Q: What does r2SCAN+rVV10 give for the reaction O-H* + HfCl4 → O-HfCl3* + HCl on disordered RuO2 layer on Ru(0001), with 3.8 OH per nm² (a model of ruthenium's native oxide) (1.57 nm² cell) (remark: this method missed its lab check on barriers; a structure isn't fully relaxed; one patch of a glass that a learned potential made)?
A: The ETS − E(separated reactants) is -1.35 eV.

Task: estimate the optB88-vdW//rev-vdW-DF2 result for an adlayer of Cp on Ni/Si-terminated NiSi(010) (axes b < a < c) (cell cross-section 1.73 nm^2) (remark: not checked against measurements; at best metastable in rev-vdW-DF2).
Answer: average formation energy per adsorbate with respect to CH4 and H2 gases, 4.6 adsorbates/nm² 5.37 eV

Task: estimate the r2SCAN+rVV10 result for the reaction O-H* + HBpin → O-B(pin)* + H2 (HBpin = pinacolborane) on a-SiO2 with a surface OH coverage of 4.1 per nm² (simulation cell cross-section 1.45 nm²) (remark: one patch of a glass that a learned potential made; the slab has a lower form).
Answer: Bader charge of the reacting B atom at the transition state 2.33 e

Q: What does r2SCAN+rVV10 give for polar orthorhombic (Pca21) ZrO2 with Ba on 3.12% of the cation sites and Nb on 6.25% of the cation sites (stress-free, one quasi-random Zr29Nb2BaO64 cell) (remark: not checked against measurements)?
A: The lattice parameter a is 5.288 Å, the b-axis lattice parameter is 5.077 Å and the unit-cell edge c is 5.101 Å.

Q: What does HISS give for the V_O-V_Zn associate in InGaZnO4 (#10) (ordered-cation cell, O site, neighbours 2 Ga + 2 Zn, d_avg = 1.99 Å, M = 0 μB (q = +2), M = 1 μB (q = +1), metastable at q = +2) (remark: may be a broken-symmetry spin state; one charge is never the lowest (negative U); this method missed its lab check)?
A: The (2+/1+) thermodynamic transition level above the valence band edge is 0.89 eV and the (2+/1+) thermodynamic transition level below the conduction band edge is 3.16 eV.

Task: estimate the RPBE on r2SCAN geometries result for solute Al atoms in MoN (#62) (rich conditions defined by equilibrium with the elemental solids or by vacancy formation energies falling to zero, other intermetallic or compound phases disregarded) (remark: not checked against measurements; the perfect host can distort, which makes this less sure; this route is in doubt).
Answer: activation energy for interstitial diffusion at equilibrium under Mo-rich conditions, referenced to the most stable site 8.54 eV and activation energy for interstitial diffusion at equilibrium under N-rich conditions, referenced to the most stable site 8.98 eV

Q: What does r2SCAN+rVV10 give for an unsupported 6-cation-layer Hf0.5Zr0.5O2 (101) slab cleaved from the tetragonal P42/nmc phase (indexed using lattice parameters 3.6, 3.6 and 5.2 Å, alternating planes of hafnium and zirconium, uptake of 2 H2O per 45 Å² cell on each face) (remark: not checked against measurements; sensitive to the arrangement of H)?
A: The average net cation charge from Bader analysis in cation layer 1, counted from the termination with the higher vacuum level is 2.67 e, the average net cation charge from Bader analysis in cation layer 2, counted from the termination with the higher vacuum level is 2.68 e, the average net cation charge from Bader analysis in cation layer 3, counted from the termination with the higher vacuum level is 2.68 e, the average net cation charge from Bader analysis in cation layer 4, counted from the termination with the higher vacuum level is 2.68 e, the average net cation charge from Bader analysis in cation layer 5, counted from the termination with the higher vacuum level is 2.68 e and the average net cation charge from Bader analysis in cation layer 6, counted from the termination with the higher vacuum level is 2.67 e.

Task: estimate the r2SCAN meta-GGA result for Si (Fd-3m) with Al on 3.12% of the Si sites (1.5×10²¹ cm⁻³) (periodic array of neutral dopants, at the undoped r2SCAN lattice, no spin-orbit coupling) (remark: not checked against measurements).
Answer: relative band velocity at EF (doped/undoped, with the dopant-array band-folding correction) 0.98, Fermi-surface spectral weight of the unfolded band 78 %, Al-projected weight of the band at EF 6.6 % and wavefunction weight of the undoped band on the replaced atom at kF 3.1 %